Formula; Symmetry; Case; Functional; Remark; net spin moment [μ_B/atom]
VTiO4; C2/m, #12; -; LDA; -; 0.17
MoNb3V2C4; P3m1, #156; -; r²SCAN; -; 0.00
Mn4C; Pm-3m; -; LDA+SOC; doubtful: the cells may be in different spin or electronic states, so their differences needn't come from the stated change; 0.23
FeCo3Sc2; P63/mmc, #194; -; HSE; -; 0.98
Al4CuCo5WTi; Pmmm, #47; -; GGA-PBEsol; -; 0.13
PbCoMn2; F-43m, #216; using the Mn2CoGe cell parameters; r²SCAN; -; 2.07
Fe2Co2Pd3; R3m; +0.8% biaxial strain in the (0001) plane; r²SCAN; -; 1.54
Sn4VTe10; P-3m1, #164; -; rVV10; -; 0.12
Pd5FeSb; P4/mmm, #123; uniaxial strain ∥ [110]: -2.25%, transverse dimensions constant; HSEsol; -; 0.00
Fe14CoNi; I4/mmm; -; SCAN+rVV10; -; 2.43
Ga2NiCo4Ag; R-3m, #166; -; r²SCAN; -; 0.73
C5H13Cl3N2Mn; P21; -; LAK; -; 0.21
GaCo9Sc2; P4/mmm, #123; -; SCAN+rVV10; -; 1.00
Zn2Co4HfGe; P4/mmm, #123; using the HfRu4Zn2Ge cell parameters; GGA-PBEsol; -; 0.02
PtPdMnO6; P-31c, #163; FM spin arrangement; GGA-PBEsol; -; 0.33
MnTe2; R-3m, #166; -; r2SCAN+rVV10; -; 1.05
CrGeAl2; I4/mmm, #139; +1.8% [100]/[001] shear strain; r²SCAN; -; 0.00
Ni4MnZrTe6; Pm, #6; -; rev-vdW-DF2; -; 0.14
RuNiF6; P312, #149; -; TPSS; -; 0.50
Ni2Co3Fe; Cmmm, #65; -; AM05; -; 1.46
C12H20CoN2O12; C2/m; at 1.5 GPa; rVV10; -; 0.06
KCo2Se2; I4/mmm; -; GGA-PBEsol; -; 0.36
Ce2AsCl2I; P4mm, #99; +3% uniaxial strain parallel to [001]; GGA-PBEsol; -; 0.30
Mn2PtPdNi2; P4/mmm; at 4 GPa; GGA-PBEsol; -; 1.49